compound  space group  system  theory  remark  result  lab value
Hf4ZrN5  C2/m  -  r²SCAN  -  N(E) within ~0.4 eV of E_F 0.299 states/eV per atom  -
TiO2 (titania)  Pnma  (001) surface plane, d_slab = 9.0 Å  GGA-PBE  -  electron affinity (EA) 3.99 eV  TiO2 (phase not stated): electron affinity 3.9 eV
Cs4CdAsP  R3m  (11-20) surface, 15.5 Å film  r²SCAN  -  electron affinity (EA) 1.68 eV  -
FeSbO4 (iron(III) antimonate)  F222  neutral Sb monovacancy (VSb), 36 atoms/cell  GGA-PBE  -  computed HOMO-LUMO energy gap ΔE_HL 0.158 eV  -
ordered Sb2Se1.5Te1.5  C2/m  -  revPBE+D3  doubtful: it includes the strain energy of another functional's geometry  formation enthalpy -0.19 eV per atom  -
NbMoN2  P-6m2  (11-20) surface plane, d_slab = 8.8 Å  PW91  -  WF 3.88 eV  -
CoRuCu2Al8  I4/mmm  -  MACE-MPA-0 (machine-learned potential)  doubtful: the cell and its end members may not have kept one structure  ΔE_mix vs. P4/mmm RuCuAl4 and P4/mmm CoCuAl4 1.149 meV per atom  -
ordered Mg0.5Zn0.5Te  P3m1  (11-20) surface plane, d_slab = 4.4 Å  PET-OMat-S (machine-learned potential)  -  surface formation energy 0.21 J m-2  -
LiGeTaO5  C2/c  Co at the Li position (CoLi), 1 out of 4  GGA-PBEsol  -  net spin magnetic moment per cell 2 Bohr magnetons; max. atomic spin moment m_s 1.981 Bohr magnetons  -
IrNiSi2  Pmn21  neutral H interstitial (H_i), 32-atom host supercell, chemical potentials taken from the elemental phases  GGA-PBE  -  formation enthalpy 0.72 eV  -
ordered PbTe0.5S0.5  P4/mmm  -  GGA-PBE  -  highest Γ-point phonon frequency of the simulation cell 97.78 cm^-1  -
Li2PbMgP2O8  P-3  N at the O position (NO) (2-fold site), N doping level: 4.17%  revPBE+D3(BJ)  -  net spin magnetic moment per cell 1 Bohr magnetons; max. atomic spin moment m_s 0.520 Bohr magnetons  -
Ga2Al2PNSb2  P2  -  GGA-PBEsol  -  average distance from P to its 4 nearest neighbors 2.415 Å; average distance from N to its 4 nearest neighbors 2.020 Å  -
Sb2SeTe2  -  P substituting for Te (3-fold site) in a sheet, 1 in 14  GGA-PBEsol  -  lattice parameter a 4.129 Å; vertical height h between the lowest and highest atoms 7.281 Å; ⟨d_NN⟩ (dopant site, 3-fold coordination) 2.614 Å; relative change in area per atom -1.588 %  -
Ag2GaSn  P-6m2  (11-20) surface, 6.5 Å film  GGA-PBE  -  WF 4.26 eV  -
YAlO3 (yttrium orthoaluminate)  -  (11-20)-oriented film, ca. 8 Å thick, in the ordered crystal's own setting  r²SCAN  -  computed E_gap 4.64 eV  -
Cd3SSeTe  P3m1  (11-20) surface plane, d_slab = 8.7 Å  GGA-PBE  -  computed E_gap 1.45 eV  -
LaTaN2O  Fmmm  (110) surface plane, d_slab = 11.2 Å  MACE-MPA-0 (machine-learned potential)  -  surface formation energy 1.01 J m-2  -
ZrSi4GeN8  I-4  -  GFN1-xTB (tight binding)  -  highest Γ-point phonon frequency of the simulation cell 848.2 cm^-1  -
Al5PAs4  R3m  -  GGA-PBE  -  lattice parameter a 4.021 Å; c-axis length 49.24 Å; density 3.364 g/cc; average distance from each atom to its closest neighbor 2.450 Å; minimum nearest-neighbour distance 2.388 Å  -
TaCo2Al  P4/mmm  (110) surface plane, d_slab = 7.9 Å  r²SCAN  -  WF 4.59 eV  -
RuCuAl2  P4/mmm  (110) surface plane, d_slab = 6.4 Å  SevenNet-l3i5 (machine-learned potential)  -  surface formation energy 1.67 J m-2  -
LiCd  P4/mmm  -  GGA-PBE  -  volume 18.4 Å³/atom  -
Cu3Zn2  Immm  (001) surface plane, d_slab = 20.0 Å  GGA-PBE  -  WF 4.40 eV  -